Calculations on rock-salt AgCl (Fm-3m) with DFT (r2SCAN) (remark: doubtful: it includes the strain energy of another functional's geometry) yield a formation energy of -0.6 eV per atom. Measurements on it find a formation enthalpy of -127.07 kJ/mol (cerargyrite, 298 K). With DFT (r2SCAN), we obtain for Ga7AlP3As5 (Pm) (remark: doubtful: it includes the strain energy of another functional's geometry) a formation energy of -0.5 eV per atom.